Simulation summary

1. elementary step Al(CH₃CH(CH₂)CH₃)3* + TiCl₄* → Al(CH₃CH(CH₂)CH₃)3Cl* + TiCl₃* over Al₃Ti(110) with Al termination: rev-vdW-DF2 (remark: this method puts whole depositions too far uphill) surface reaction energy ΔE, each adsorbate in its own cell 0.32 eV
2. strontium-doped TiO₂ anatase (1 Sr in place of titanium and 1 vacant oxygen site in 8 formula units), lowest in energy of the arrangements tried, cell shape and volume relaxed, space group P1, parent anatase cell axes with a ≤ b: LDA (remark: not checked against measurements; the anatase cell is probably only metastable; the anatase cell is partly reconstructed; includes local shifts around the defects) mean Ti polar displacement along the a axis 0.081 Å, site-averaged Ti polar displacement δ_b 0.107 Å, mean Ti polar displacement along the c axis 0.167 Å, ionic polarization P_ion (nominal charges) 33.2 μC/cm²
3. dissociation step *CH₂CH → *CH₂ + *CH on the (321) facet of Mo: optB88-vdW//rev-vdW-DF2 (remark: the same calculation in rev-vdW-DF2 missed its lab check; the barrier may be too low, as DFT didn't follow the whole path) activation energy from the adsorbed reactant 0.77 eV
4. Si-I, As–Cl complex (As_Si–Clᵢ), most stable geometry for each charge state: r2SCAN (remark: the pair may not be bound) minimum principal component of the elastic dipole tensor, charge state +2, Fermi level at the valence band maximum (positive for expansion) 6.5 eV, elastic dipole tensor, middle principal component, q = +2, E_F at VBM, positive if the defect expands the lattice 8.2 eV, P_max(q = +2, E_F = E_VBM), largest eigenvalue of the elastic dipole tensor (positive = expansion) 28.4 eV
5. the gas-phase reaction Hf(N(CH3)2)3Cp + Si(OH)(NH2)3 → Hf(OSi(NH2)3)(N(CH3)2)3 + CpH, second reactant: a molecular model of a silanol on nitride; surface modeled: silicon nitride: ωB97X-D3(BJ) first reactant's reacting Hf–C bond length 2.51 Å, Mayer bond order of the reacting Hf-C bond in the first reactant 1.60, Hirshfeld atomic charge on hafnium in reactant 1 0.63 e, H–O bond length (reacting bond, second reactant) 0.96 Å, MBO of the reacting H–O bond in reactant 2 0.94
6. In₂O₃ in the amorphous phase, In atom (bonded to 5 O; to 6 O without the defect; 3.22 Å from the defect) at interstitial H (charge -1; as H on metal; nearest metals In at 1.8 Å, In at 2.3 Å, In at 2.5 Å, In at 2.5 Å and In at 3.2 Å): HSE06 on r2SCAN geometries (remark: such values missed their lab check, which had only other elements; a learned potential made the glass; usually not the lowest form at this charge) quadrupole coupling constant C_Q of ¹¹⁵In 202 MHz
7. RuAl₆ [#63], crystal structure from r2SCAN, cell edges b, a, c in order of increasing length: r2SCAN average carrier speed at the Fermi level 5.69 ×10⁵ m/s
8. displacement of 3 H₂O from [Pb(H₂O)₆]²⁺(aq) by C₂H₆O₇P₂²⁻(aq) to form [Pb(C₂H₆O₇P₂)(H₂O)₃](aq), ligand, in any protonation state: 1-hydroxyethane-1,1-diphosphonate: PBE0-D3(BJ)/SMD//B3LYP-D4 with no outer waters (remark: the same calculation in ωB97M-V/SMD missed its lab check; the method's mean absolute error on like measurements is 8.8 log units) log10 of the complex formation constant at 25 °C 15.8
9. non-crystalline In–Ga–Zn oxide with [In]:[Ga]:[Zn] = 3:1:2, O atom (of a hydroxyl; neighbours Zn at 2.14 Å (which has 5 O), In at 2.15 Å (6 O), In at 2.57 Å (6 O); H at 0.979 Å; 0.98 Å from the defect) at interstitial H (charge +1; as a hydroxyl; nearest metals Zn at 2.4 Å, In at 2.5 Å, In at 2.7 Å, Ga at 3.0 Å and In at 3.0 Å), convolved with a 1 eV broadening function, energies calibrated on the observed peak of ZnO: LAK with a full core hole on r2SCAN geometries (remark: such values missed their lab check; a learned potential made the glass) rising-edge energy at 0.25 Mb in the O K-edge absorption spectrum 533.04 eV, absorption-weighted mean photon energy ⟨E⟩ at the O K edge from 528 to 548 eV 539.05 eV, E_peak (O K-edge XAS, peak 1 of 3) 535.3 eV, energy of the 2nd of 3 maxima in the oxygen K-edge X-ray absorption spectrum 539.0 eV, hν at O K-edge XAS peak 3 of 3 547.2 eV
10. interstitial Tl in a-SiCN:H with 39 at.% H, most stable site in each amorphous cell, cell-averaged: DD-PBE0 on r2SCAN geometries (remark: not checked against measurements; the glass is a bond-switching model) (0/+1) donor level above the valence band 3.50 eV
11. conversion of CH₃C(O)OOH and GeHF₂(GeH₃) to CH₃COOH and GeHF₂(OGeH₃) in an aqueous medium, 1 M undissociated species in pure water, implicit solvent only: PBE0-D3(BJ)/SMD//B3LYP-D4 (remark: checked against only a few measurements) free energy of reaction ΔG_r (T = 25 °C) -352.6 kJ/mol
12. Ir(CO) + I channel of gas-phase IrI(CO) dissociation: B2GP-PLYP-D3(BJ)//ωB97X-D3(BJ) (remark: not checked against measurements; a ground state's spin is unsure) bond cleavage energy at 0 K 2.22 eV
13. tetragonal PbTiO3 [P4mm], Zr on Pb's site: r2SCAN zirconium Bader net charge at a total defect charge of +2 2.72 e
14. a Ti vacancy in a stack of monoclinic HfO2(001) between Ti3AlC(001) electrodes, in the electrode's outer plane at interface 1, at a site bonded to 4 Al + 1 C + 1 O, 7.5×10¹³ per cm²: r2SCAN (remark: one site in one model; includes another atom's leaving its site) d_min(O–Al) across the vacancy 1.90 Å
15. substitutional P at the Ir site 0.6 Å below the Si-terminated IrSi(011) surface, phosphorus atom shifts off its nominal site on relaxing, crystal axes b < a < c: r2SCAN+rVV10 on rescaled rev-vdW-DF2 geometries (remark: the same calculation in rev-vdW-DF2 missed its lab check on pure metals) ΔE for host + PH₃(g) → host with P in place of one Ir + 3/2 H₂(g) + Ir(s) 0.81 eV
16. Li₇Ge₂ [#65], r²SCAN geometry, c < a < b setting: HSE06 areal ballistic conductance for transport normal to the (001) plane 0.217 ×10¹⁵ S/m², areal ballistic conductance for transport normal to the (100) plane 0.131 ×10¹⁵ S/m², areal ballistic conductance for transport normal to the (010) plane 0.0615 ×10¹⁵ S/m², areal ballistic conductance for transport normal to the (110) plane 0.114 ×10¹⁵ S/m², areal ballistic conductance for transport normal to the (101) plane 0.207 ×10¹⁵ S/m², areal ballistic conductance for transport normal to the (011) plane 0.209 ×10¹⁵ S/m²